[LDA on r2SCAN+rVV10 geometries] vacuum-separated ZrO2 (101) slab containing 5 cation planes and constructed from the tetragonal structure (space group P42/nmc), indices w.r.t. 3.6×3.6×5.2 Å cell, 2×1 in-plane repeat, clean (remark: not checked against measurements): surface energy (mean of both faces) = 1.41 J/m², energy relative to the bulk monoclinic (P21/c) phase = 455.1 meV per cation, energy of the crystal that it was cut from relative to the bulk monoclinic (P21/c) phase = 54.7 meV per cation, magnitude of the difference between its faces' vacuum levels = 0.00 eV
[PBEsol on r2SCAN+rVV10 geometries] a free-standing (100) film of 2 cation layers cut from antipolar orthorhombic (Pbca) HfO2, indexed on a 10.0 × 5.2 × 5.0 Å cell, bare (remark: not checked against measurements): surface energy (mean of both faces) = 1.78 J/m², energy relative to the bulk monoclinic (P21/c) phase = 1507.1 meV per cation, energy of the crystal that it was cut from relative to the bulk monoclinic (P21/c) phase = 42.3 meV per cation, magnitude of the difference between its faces' vacuum levels = 0.00 eV
[LDA on r2SCAN+rVV10 geometries] vacuum-separated Hf0.5Zr0.5O2 (110) slab containing 6 cation planes and constructed from the tetragonal structure (space group P42/nmc), indexed with a = 3.6 Å, b = 3.6 Å, c = 5.2 Å, alternating Hf/Zr layers, coverage of 2 HF per 26 Å² surface cell on each side (remark: not checked against measurements; it may have no barrier to the lower form; only metastable): surface energy (mean of both faces, relative to the crystal and free HF at 0 K) = -1.24 J/m², energy relative to the bulk monoclinic (P21/c) phase and free HF at 0 K = -252.4 meV per cation, energy change from the bare film (per HF taken up, negative if favorable) = -2.802 eV